r²SCAN run on CaZnOS (P3m1, No. 156) finished: enthalpy of formation = -2.08 eV/atom
HSE run on BaYCuTeSe2 (Cmcm, No. 63) finished: enthalpy of formation = -1.69 eV/atom
r²SCAN run on Sr2Pb2CoO7 (P-421m, No. 113) finished: enthalpy of formation = -1.67 eV/atom
r²SCAN+rVV10 run on K3AuCl2 (I4/mmm, No. 139) finished: enthalpy of formation = -1.56 eV/atom
GGA-PBE run on NaLiMnS2 (P3m1, No. 156) finished: enthalpy of formation = -1.02 eV/atom
r²SCAN run on Ba2CoH5 (I4mm, No. 107), no spin finished: enthalpy of formation = -0.50 eV/atom
r²SCAN run on Li2NiSi (P4/nmm, No. 129) finished: enthalpy of formation = -0.37 eV/atom
GGA-PBE run on Ir2FeGa (Fm-3m, No. 225) finished: enthalpy of formation = -0.21 eV/atom
r²SCAN run on Pb2ScSbO6 (Fm-3m, No. 225) finished: enthalpy of formation = -2.04 eV/atom
r²SCAN run on CoO(OH) (Pmn21, No. 31) finished: enthalpy of formation = -1.23 eV/atom
r²SCAN run on Hf2Ti3Si3 (P63/mcm, No. 193) finished: enthalpy of formation = -0.66 eV/atom
r²SCAN run on LaB3O6 (C2, No. 5) finished: enthalpy of formation = -2.93 eV/atom